DFT results

At the DFT (PBEsol) level, a neutral W vacancy (site 1 of 3) in TaW3Mo3N7 [Cm] (42-atom cell, from the pure elements) shows an E_form of -1.28 eV.
According to HSE06 hybrid DFT, neutral Rh on the Mg site (RhMg) in Mg3Rh3In [R-3m] (28-site supercell, all Δμ = 0 relative to the elemental phases) (remark: doubtful: it includes the strain energy of another functional's geometry) has an E_form of 2.23 eV.
At the HSE06 hybrid DFT level, neutral interstitial Sn (Sn_i) in Au2CuSn4 [C2/m] (28-site supercell, all Δμ = 0 relative to the elemental phases) (remark: doubtful: it includes the strain energy of another functional's geometry) shows an E_form of 1.72 eV.
According to DFT (PBEsol), neutral Ga on the Ag site (GaAg) (site 1 of 3) in La2Ag4ZnGa3 [P-4m2] (30-site supercell, all Δμ = 0 relative to the elemental phases) has an E_form of -0.63 eV.
At the DFT (PBEsol) level, a neutral Cs-site vacancy (VCs) in CsNa2CuO2 [I4/mmm] (30-site supercell, all Δμ = 0 relative to the elemental phases) shows an E_form of 1.28 eV.
At the r2SCAN meta-GGA level, a neutral Ag-site vacancy (VAg) in Ca4AuAg2 [R-3m] (28-site supercell, all Δμ = 0 relative to the elemental phases) shows an E_form of 0.72 eV.
At the HSE06 hybrid DFT level, neutral W on the Se site (WSe) (site 2 of 4) in NbWMo2Se8 [Imm2] (24-site supercell, all Δμ = 0 relative to the elemental phases) (remark: doubtful: it includes the strain energy of another functional's geometry) shows an E_form of 5.72 eV.
According to r2SCAN+rVV10, neutral interstitial Zn (Zn_i) in Sr2AgZn4Ga3 [P-4m2] (30-site supercell, all Δμ = 0 relative to the elemental phases) (remark: doubtful: it includes the strain energy of another functional's geometry) has an E_form of 1.36 eV.
According to DFT (PBEsol), neutral interstitial Se (Se_i) in Rb2Ag2ZrSe2Te2 [C2] (36-site supercell, all Δμ = 0 relative to the elemental phases) has an E_form of 0.50 eV.
According to optPBE-vdW, a neutral Ga-on-S antisite in BaCu2GaS4 [I-42m] (32-atom cell, from the pure elements) (remark: doubtful: it includes the strain energy of another functional's geometry) has an E_form of 1.84 eV.
At the DFT (PBEsol) level, neutral Zn on the Ga site (ZnGa) in ZnGaNO [Pmc21] (32-site supercell, all Δμ = 0 relative to the elemental phases) shows an E_form of 2.51 eV.
At the PET-OMat-S (machine-learned potential) level, a neutral Sn vacancy in Si2GeSn [I212121] (32-atom cell, from the pure elements) shows an E_form of 2.59 eV.
According to HSE06 hybrid DFT, a neutral Sb vacancy in In4GaP3Sb2 [I-4m2] (30-atom cell, from the pure elements) (remark: doubtful: it includes the strain energy of another functional's geometry) has an E_form of 2.10 eV.
According to SOGGA11, neutral interstitial Zn (Zn_i) in Sr4Zn3Ge [Pmm2] (32-site supercell, all Δμ = 0 relative to the elemental phases) (remark: doubtful: it includes the strain energy of another functional's geometry) has an E_form of 0.96 eV.
According to r2SCAN+D3(BJ), a neutral S vacancy in Hf2STe3 [C2/m] (36-atom cell, from the pure elements) has an E_form of 4.21 eV.
According to r2SCAN meta-GGA, a neutral Ga-on-La antisite in La2PdZn4Ga3 [P-4m2] (30-atom cell, from the pure elements) has an E_form of 3.73 eV.
At the HSE06 hybrid DFT level, a neutral In-on-Zr antisite in ZrIn6 [Fm-3m] (28-atom cell, In-rich) (remark: doubtful: it includes the strain energy of another functional's geometry) shows an E_form of 1.28 eV.
According to r2SCAN meta-GGA, a neutral In-site vacancy (VIn) in Au3In4 [I-43d] (gold-rich, 28 atoms/cell) has an E_form of 0.37 eV.
At the r2SCAN+rVV10 level, the neutral H interstitial (H_i) in LiLa2SbO6 [P21/c] (40-site supercell, all Δμ = 0 relative to the elemental phases) shows an E_form of 2.38 eV.
According to DFT-LDA, a neutral Ni vacancy (site 4 of 7) in V2Ni13 [P-1] (30-atom cell, Ni-rich) (remark: doubtful: it includes the strain energy of another functional's geometry) has an E_form of 2.23 eV.
According to DFT (PBEsol), a neutral Bi-site vacancy (VBi) in Ca4PtBiO [I4mm] (35-site supercell, all Δμ = 0 relative to the elemental phases) has an E_form of 2.66 eV.
At the r2SCAN+SOC level, a neutral In-site vacancy (VIn) in MgCuIn4 [I4/mcm] (24-site supercell, all Δμ = 0 relative to the elemental phases) shows an E_form of 0.61 eV.
At the r2SCAN+D4 level, a neutral As-site vacancy (VAs) (site 3 of 5) in InGa2B2As5 [Cm] (30-site supercell, all Δμ = 0 relative to the elemental phases) (remark: doubtful: it includes the strain energy of another functional's geometry) shows an E_form of 3.44 eV.
At the r2SCAN meta-GGA level, a neutral N interstitial in Hf4TiCN4 [I4/m] (30-atom cell, from the pure elements) shows an E_form of 2.85 eV.
At the r2SCAN+D3(BJ)+SOC level, neutral W on the Ta site (WTa) in TaW4Mo [P-3m1] (36-site supercell, all Δμ = 0 relative to the elemental phases) (remark: doubtful: it includes the strain energy of another functional's geometry) shows an E_form of 0.45 eV.
According to MACE-MPA-0 (machine-learned potential), a neutral Hf-site vacancy (VHf) (site 2 of 2) in Hf2TiMo3N6 [P1] (36-site supercell, all Δμ = 0 relative to the elemental phases) has an E_form of 2.80 eV.
According to PET-OMat-S (machine-learned potential), a neutral C-site vacancy (VC) in RbAg3CdC6N6 [P312] (34-site supercell, all Δμ = 0 relative to the elemental phases) (remark: doubtful: it relaxed to a cell whose proportions differ from the given one's by over 8%) has an E_form of 3.64 eV.
At the DFT (PBEsol) level, a neutral Mo-site vacancy (VMo) (site 4 of 4) in TaMo7 [P4/mmm] (tantalum-rich, 32 atoms/cell) shows an E_form of 3.29 eV.
At the r2SCAN meta-GGA level, a neutral Tl-site vacancy (VTl) in FrTl2F7 [Cmmm] (30-site supercell, all Δμ = 0 relative to the elemental phases) shows an E_form of 10.37 eV.
According to PET-OMAD-S (machine-learned potential), the neutral H interstitial (H_i) in Cd8S3Se3Te2 [Pm] (32-site supercell, all Δμ = 0 relative to the elemental phases) (remark: doubtful: the cell, or its vacuum, may be too small for this result) has an E_form of 0.87 eV.
At the MACE-MPA-0 (machine-learned potential) level, a neutral S vacancy (site 3 of 4) in Hf2ZrTaS8 [P2/m] (24-atom cell, from the pure elements) (remark: doubtful: it includes the strain energy of another functional's geometry) shows an E_form of 3.46 eV.
At the HSE06 hybrid DFT level, neutral interstitial Sb (Sb_i) in In2Ga3AlSb6 [Pm] (24-site supercell, all Δμ = 0 relative to the elemental phases) (remark: doubtful: it includes the strain energy of another functional's geometry) shows an E_form of 3.45 eV.